With PBEsol, we obtain for rhombohedral elemental bismuth (space group R3̄m) (remark: without LO-TO splitting) a highest optical phonon frequency at Γ of 97 1/cm. Experimentally, it has a highest zone-centre phonon of 90 cm⁻¹ (rhombohedral, single crystal, 300 K, Raman scattering).
Calculations on Ba₆InGaO₁₀ (space group I4̄2m) (biaxially strained by -1.5% in the (001) plane) with r2SCAN yield an atomic volume of 17 Å³/atom.
With optB88-vdW, we obtain for TaNi₄Ga (space group F4̄3m) a density of electronic states g(E) within roughly 0.2 eV on either side of the Fermi level of 0.943 states/eV per atom.
With PBEsol, we obtain for Hg4SeTe3 (space group Pm) a frequency of the lowest Γ-point optical mode (negative values denote imaginary frequencies) of 14.42 1/cm.